Calculated properties

DFT (PBEsol) run on Mn5Co6Si in Immm finished: lowest q = 0 optical phonon frequency ν_opt (minus sign if imaginary) = 148.6 cm-1
r2SCAN+D3(BJ) run on hexagonal La3AgSnS7 in No. 173, arsenic at the sulfur position (site 3 of 3), 1-in-28 replacement finished: cell spin magnetic moment = 1 μ_B, maximum spin magnetic moment on a single atom = 0.359 μ_B